Relaxed structures from a DFT study of a free-standing (112) film of 8 cation layers cut from tetragonal (P42/nmc) Hf0.5Zr0.5O2; indexed on a 3.6 × 3.6 × 5.2 Å cell, Hf and Zr in alternate planes, with 3 × (O replaced by NH) on each face per 37 Å² cell

They can include metastable forms, forms that only their symmetry keeps from distorting, and reference structures, such as a clean host or a free molecule. Many lattices were held, and may come from another functional. Learned potentials proposed many of the starting structures, and made any amorphous part.

A film (6 H, 8 Hf, 6 N, 26 O and 8 Zr atoms), relaxed in r2SCAN+rVV10:
54
Lattice="5.0625 0 0 0 7.2434 0 0 0 30.6" pbc="T T F"
H 2.146 2.226 7.016
H 0.774 2.285 7.921
H 4.873 5.779 7.919
N 1.797 2.275 7.975
N 4.072 5.779 8.548
Zr 2.938 0.434 9.115
N 4.107 2.213 9.092
Hf 2.903 3.965 9.111
O 1.683 5.847 9.07
O 1.453 3.715 10.544
Zr 0.298 5.796 10.471
O 1.509 0.688 10.703
O 4.022 0.144 10.846
Hf 0.018 2.2 10.873
O 3.959 4.248 10.916
O 1.184 5.715 12.342
O 3.713 2.136 12.398
Hf 2.552 0.415 12.598
Zr 2.56 4.081 12.613
O 1.234 2.39 12.769
O 3.595 5.956 12.978
O 1.243 0.275 14.182
O 3.827 3.876 14.274
Zr 0.017 2.268 14.418
Hf 0.012 5.871 14.378
O 3.78 0.665 14.529
O 1.319 4.272 14.532
O 1.249 2.104 16.07
O 3.85 5.74 16.067
Zr 2.549 0.499 16.182
Hf 2.544 4.141 16.219
O 1.294 6.137 16.324
O 3.775 2.495 16.417
O 1.067 4.057 17.622
O 3.767 0.378 17.829
Hf 0.023 2.356 18.001
Zr 0.03 5.933 17.986
O 1.185 0.634 18.2
O 3.72 4.298 18.258
Hf 2.551 0.57 19.727
O 1.429 5.765 19.684
O 1.492 2.626 19.754
O 4.042 2.082 19.895
Zr 2.831 4.216 20.129
O 3.986 6.299 20.058
N 1.578 0.557 21.507
Zr 0.408 2.333 21.484
O 4.217 4.167 21.528
Hf 0.374 6.046 21.488
N 1.542 4.23 22.052
N 4.329 0.49 22.625
H 3.307 0.479 22.678
H 2.344 4.232 22.68
H 4.677 0.541 23.584

A film (6 H, 8 Hf, 6 N, 26 O and 8 Zr atoms), relaxed in r2SCAN+rVV10:
54
Lattice="5.0625 0 0 0 7.2434 0 0 0 30.7" pbc="T T F"
H 2.869 5.553 6.994
H 4.302 5.601 7.755
H 0.352 2.115 7.918
N 3.296 5.602 7.922
N 1.096 2.109 8.612
O 3.527 2.183 8.943
Zr 2.345 0.351 9.113
Hf 2.36 3.888 9.195
O 1.171 5.761 9.204
O 4.038 0.072 10.17
Hf 4.874 2.128 10.473
N 3.72 4.088 10.719
O 1.517 0.76 10.939
O 1.193 3.68 10.904
Zr 5.042 5.657 10.868
O 4.176 1.624 12.369
O 1.302 5.826 12.428
Zr 2.566 4.122 12.597
O 3.8 6.054 12.651
Hf 2.497 0.443 12.785
O 1.749 2.353 13.246
O 4.326 3.882 13.762
Hf 5.058 5.807 14.307
Zr 5.038 2.087 14.366
O 1.248 0.224 14.478
O 3.769 0.429 14.634
O 1.772 4.698 14.607
O 1.237 2.351 16.065
O 4.302 5.326 16.091
O 3.779 2.556 16.218
Zr 2.507 0.693 16.331
Hf 2.527 4.217 16.39
O 1.793 6.142 16.934
O 4.281 0.427 17.45
Hf 5.028 2.337 17.912
O 1.268 3.97 18.046
Zr 0.034 5.9 18.101
O 1.646 1.157 18.329
O 3.833 4.196 18.27
O 4.049 2.019 19.758
Zr 2.51 4.366 19.83
O 3.723 6.343 19.793
N 1.188 5.937 19.978
Hf 2.345 0.652 20.223
O 1.508 2.709 20.528
O 3.705 4.262 21.491
Hf 4.891 6.137 21.504
Zr 4.878 2.429 21.585
O 0.997 0.597 21.754
N 3.627 0.672 22.087
H 2.884 0.667 22.78
N 0.764 4.425 22.779
H 1.77 4.427 22.947
H 0.335 4.472 23.706
